{"formula": "amorphous In-Zn oxide (In:Zn = 1:5)", "case": "O atom (bonded to 1 In and 3 Zn; 3.29 Å from the defect) at interstitial H (charge -1; as a hydroxyl; nearest metals Zn at 2.4 Å, Zn at 2.5 Å, Zn at 2.7 Å, Zn at 2.8 Å and Zn at 2.8 Å)", "xc": "DFT-r2SCAN", "remark": "not checked against measurements; a learned potential made the glass; it may ionize in a larger cell; metals trap two of the electrons, and in HSE06 such forms are almost never as stable as charge +1; without the cell's charged background, about 0.2 eV higher per unit of positive charge; with the core hole its sign may differ", "O 1s binding energy shift without final-state effects, relative to the O average in the defect-free film [eV]": -0.05, "initial-state O 1s core-level shift (CLS) from the same atom's binding energy in the pristine structure [eV]": -0.07}